According to PBEsol, a neutral O interstitial (O_i) in Ni5O8 [R-3m, no. 166] (26-atom cell) (remark: doubtful: a reported test of magnetic order or of stability may not show what is said of it) has a net magnetic moment of the simulation cell (spin only) of 3.865 μB.

At the LDA level, Y substituting for Ti (Y_Ti) in baddeleyite O2Ti (25% Y) shows a net magnetic moment of the simulation cell (spin only) of 1 μB and a largest single-site spin moment (m_max) of 0.323 μB.

At the HSE06 level, a neutral Cr vacancy defect (v_Cr) in Br2CrFIn [P4/mmm, no. 123] (30-atom cell) shows a net magnetic moment of the simulation cell (spin only) of 18 μB and a largest single-site spin moment (m_max) of 3.200 μB.

At the HLE16 level, Lu substituting for W (Lu_W) in monoclinic O4WZn (1 in 4) shows a net magnetic moment of the simulation cell (spin only) of 3.001 μB and a largest single-site spin moment (m_max) of 0.793 μB.

According to SCAN+rVV10, Mg substituting for Si (site 3 of 3) in 6H-SiC [P63mc] (1 in 24) has a net magnetic moment of the simulation cell (spin only) of 2 μB and a largest single-site spin moment (m_max) of 0.293 μB.

According to DD-RSH-CAM, Zn incorporated on the B sublattice in tetragonal KBH4 (1 in 8) has a net magnetic moment of the simulation cell (spin only) of 1 μB and a largest single-site spin moment (m_max) of 0.154 μB.

At the r2SCAN level, Hf substituting for Y (Hf_Y) in fergusonite NbO4Y (1 in 8) shows a net magnetic moment of the simulation cell (spin only) of 1 μB and a largest single-site spin moment (m_max) of 0.211 μB.

According to r2SCAN, a neutral Te vacancy defect (v_Te) (next to 3 Cd and 3 Pb) in CdPb2Te3 [P-3m1, no. 164] (24-atom cell) has a net magnetic moment of the simulation cell (spin only) of 0.060 μB and a largest single-site spin moment (m_max) of 0.007 μB.

According to LDA, a neutral Te interstitial (Te_i) in MnS6Te2 [C2/m, no. 12] (27-atom cell) (remark: doubtful: the moment doesn't fit the electron count, so bands are partly filled on this k-mesh) has a net magnetic moment of the simulation cell (spin only) of 8.706 μB and a largest single-site spin moment (m_max) of 3.221 μB.

According to rMS-RPBEl, Ti substituting for Lu (Ti_Lu) in KLi2LuSb2 [P-3m1, no. 164] (1 in 4) (remark: doubtful: the moment doesn't fit the electron count, so bands are partly filled on this k-mesh) has a net magnetic moment of the simulation cell (spin only) of 1.181 μB and a largest single-site spin moment (m_max) of 1.259 μB.

According to PBEsol, a neutral Al vacancy defect (v_Al) in Al2As7Ga6Sb [Pmm2, no. 25] (32-atom cell) (remark: doubtful: the moment doesn't fit the electron count, so bands are partly filled on this k-mesh) has a net magnetic moment of the simulation cell (spin only) of 1.218 μB and a largest single-site spin moment (m_max) of 0.114 μB.

At the HSE06+D3(BJ) level, vanadium substituting for Zr (site 1 of 2) in Hf3Se6Te4Zr2 [P3m1, no. 156] (1 in 6) (remark: doubtful: the k-mesh, or the interpolation on it, may be too coarse) shows a net magnetic moment of the simulation cell (spin only) of 1.461 μB.

According to PBEsol, a neutral Bi vacancy defect (v_Bi) in BaBiLi [P4/nmm, no. 129] (24-atom cell) (remark: doubtful) has a net magnetic moment of the simulation cell (spin only) of 0.138 μB and a largest single-site spin moment (m_max) of 0.007 μB.

According to LDA, a neutral Si vacancy defect (v_Si) (site 1 of 2) in Ge7Si3 [I-4m2, no. 119] (50-atom cell) (remark: doubtful) has a net magnetic moment of the simulation cell (spin only) of 0.230 μB and a largest single-site spin moment (m_max) of 0.032 μB.

According to optPBE-vdW, a neutral interstitial H atom (H_i) in Ca2FeLaO6 [R-3, no. 148] (40-atom cell) (remark: not the ground state; doubtful: the moment doesn't fit the electron count, so bands are partly filled on this k-mesh) has a net magnetic moment of the simulation cell (spin only) of 12.64 μB and a largest single-site spin moment (m_max) of 2.958 μB.

At the r2SCAN+D3(BJ) level, Mg substituting for Li (Mg_Li) in LiN3 [C2/m, no. 12] (1 in 12) (remark: doubtful: the moment doesn't fit the electron count, so bands are partly filled on this k-mesh) shows a net magnetic moment of the simulation cell (spin only) of 0.875 μB and a largest single-site spin moment (m_max) of 0.040 μB.